Calculated properties

At the r2SCAN level, tetragonal TaVRu2 [P4/mmm, #123] (biaxial ε∥ = -0.75%, (001) plane) shows a density of states within about 0.2 eV of the Fermi level of 0.809 states/eV per atom, a mean Fermi velocity of 3.953 10⁵ m/s, an energy relative to the unstrained cell of 1.617 meV/atom and a mean in-plane stress, positive in tension of -2.658 GPa.

According to LDA, hexagonal TaGe [P63/mmc, #194] (P = 4 GPa, initial structure: wurtzite) has a density of states within about 0.2 eV of the Fermi level of 0.774 states/eV per atom and a mean Fermi velocity of 4.226 10⁵ m/s.

At the PBE level, orthorhombic CoNi3O4 [Cmmm, #65] (remark: doubtful) shows a density of states within about 0.2 eV of the Fermi level of 0.694 states/eV per atom.

According to PBE, orthorhombic TaWN2 [Pmm2, #25] (biaxial ε∥ = +1%, (010) plane) has a density of states within about 0.2 eV of the Fermi level of 0.412 states/eV per atom, a mean Fermi velocity of 4.896 10⁵ m/s, an energy relative to the unstrained cell of 4.900 meV/atom and a mean in-plane stress, positive in tension of 7.366 GPa.

At the PBE+U level, tetragonal Sr2TiMnO6 [P4/mmm, #123] (remark: not the ground state; doubtful) shows a density of states within about 0.2 eV of the Fermi level of 0.103 states/eV per atom and a spin polarisation near the Fermi level of -1.31 %.

At the rev-vdW-DF2 level, trigonal TiSn2S3Se3 [P3m1, #156] (biaxial ε∥ = -0.8%, (0001) plane) shows a density of states within about 0.2 eV of the Fermi level of 0.093 states/eV per atom, an energy relative to the unstrained cell of 1.403 meV/atom and a mean in-plane stress, positive in tension of -1.110 GPa.

According to r2SCAN, orthorhombic Nb3V2CN4 [Amm2, #38] has a density of states within about 0.2 eV of the Fermi level of 0.412 states/eV per atom.

According to PBE+D3(BJ), orthorhombic AuCdSi [Fmmm, #69] has a density of states within about 0.2 eV of the Fermi level of 0.376 states/eV per atom.